Simulation summary

Compound; Space group; System; Theory; Remark; Result
Ni3Sc2Y; P4/mmm; (1 1 0) surface, slab thickness = 6.8 Å; PBEsol; doubtful; electronic density of states near the Fermi level (within about 0.2 eV) 0.747 states/eV per atom
IrRuLaB2; I-4m2; (1 0 0) surface, slab thickness = 5.9 Å; r²SCAN+SOC; doubtful; electronic density of states near the Fermi level (within about 0.2 eV) 0.557 states/eV per atom
ordered Hf0.5Zr1.5Au; P4mm; -; LDA; -; electronic density of states near the Fermi level (within about 0.2 eV) 0.504 states/eV per atom
CrB-type YGe; -; (1 1 0) surface, slab thickness = 7.9 Å; r2SCAN; -; electronic density of states near the Fermi level (within about 0.2 eV) 0.792 states/eV per atom
Co2CaAs2; P4/nmm; (1 0 0) surface, slab thickness = 8.1 Å; r2SCAN; -; "electronic density of states near the Fermi level (within about 0.2 eV) 0.613 states/eV per atom; spin polarization near the Fermi level -25.89 %; maximum spin magnetic moment on a single atom 1.215 μ_B"
NiBaGe2; R-3m; (11-20) surface, slab thickness = 6.1 Å; HSEsol+SOC; -; electronic density of states near the Fermi level (within about 0.2 eV) 0.472 states/eV per atom
Mn2Co4Ga2C; I4/mmm; (101) surface, 12.6 Å film; PBEsol; -; "electronic density of states near the Fermi level (within about 0.2 eV) 0.799 states/eV per atom; spin polarization near the Fermi level -17.25 %; maximum spin magnetic moment on a single atom 2.766 μ_B"
NiIr2; Immm; (0 0 1) surface, slab thickness = 11.7 Å; PBEsol; -; electronic density of states near the Fermi level (within about 0.2 eV) 1.498 states/eV per atom
HfNbSnS6; P312; -; LDA; -; electronic density of states near the Fermi level (within about 0.2 eV) 0.238 states/eV per atom
Ag3Au2; Immm; (0 0 1) surface, slab thickness = 7.2 Å; r2SCAN; -; electronic density of states near the Fermi level (within about 0.2 eV) 0.277 states/eV per atom
Sn4AuPt; P4/mmm; (1 0 1) surface, slab thickness = 11.4 Å; N12; doubtful; electronic density of states near the Fermi level (within about 0.2 eV) 0.470 states/eV per atom
CuPd8Ge2; Immm; (0 0 1) surface, slab thickness = 5.7 Å; HSE06; -; electronic density of states near the Fermi level (within about 0.2 eV) 0.443 states/eV per atom
PbHgEu; P63mc; (10-10) surface, slab thickness = 4.3 Å; r2SCAN; doubtful: the average over energy may be far from the value at the Fermi level itself, and can even change the other way; "electronic density of states near the Fermi level (within about 0.2 eV) 0.754 states/eV per atom; spin polarization near the Fermi level 43.15 %"
TaV2Co5; I4/mmm; (100) surface, 9.0 Å film; BEEF-vdW; -; electronic density of states near the Fermi level (within about 0.2 eV) 1.311 states/eV per atom
Pd2Ta; Immm; (0 1 0) surface, slab thickness = 9.6 Å; rev-vdW-DF2; -; electronic density of states near the Fermi level (within about 0.2 eV) 0.798 states/eV per atom
NiMg5; P4/mmm; -; r²SCAN+rVV10; -; electronic density of states near the Fermi level (within about 0.2 eV) 0.394 states/eV per atom